Computed values

formula  symmetry  case  functional  E(ε) − E(0) [meV atom⁻¹]  ⟨σ_∥⟩ (tension positive) [GPa]
tetragonal K2BeGeTe4  I-4, No. 82  +3% biaxial (001) strain at constant perpendicular cell length  LDA  11.82  1.955